Task: estimate the r2SCAN+rVV10//rev-vdW-DF2 result for H<sub>2</sub>O(a) → OH(a) + H(a) on Rh(211) precovered with 1.7 hexafluoroacetylacetonato ligands/nm² (1.78 nm² cell, hfac: hexafluoroacetylacetonate) (remark: the same calculation in rev-vdW-DF2 missed its lab check on clean surfaces' barriers; the layer has a lower arrangement that the search missed; counts from the reactant's rearranged layer; the search may have missed a lower arrangement of the layer; the slab's lower magnetic state isn't used; the clean surface's cell may differ in width).
Answer: change in apparent activation energy relative to the clean surface, both measured from the gas phase 0.11 eV

Task: estimate the rev-vdW-DF2 result for the elementary step MoO<sub>2</sub>Br<sub>2</sub>* → MoO<sub>2</sub>Br* + Br* on Br-covered Mo(321) with 6.3 preadsorbed Br atoms per nm² (1.11 nm² cell) (remark: this method missed its lab check on clean surfaces' barriers; the saddle has no imaginary mode on a rigid slab; the layer rearranges into a higher form than its reference, and a lower one may exist; the clean surface's value is doubtful).
Answer: change in apparent activation energy relative to the clean surface, both measured from the gas phase 3.15 eV

Task: estimate the r2SCAN+rVV10//rev-vdW-DF2 result for Ru(CH<sub>2</sub>CHCHCH<sub>2</sub>)(CO)<sub>3</sub>* + O* → Ru(CH<sub>2</sub>CHCHCH)(CO)<sub>3</sub>* + OH* over Ru(0001) at an O precoverage of 10.1 per nm² (1.59 nm² cell) (remark: the same calculation in rev-vdW-DF2 missed its lab check on clean surfaces' barriers; the clean surface's cell may differ in width; it binds differently on the clean surface).
Answer: change in apparent activation energy relative to the clean surface, both measured from the gas phase 2.71 eV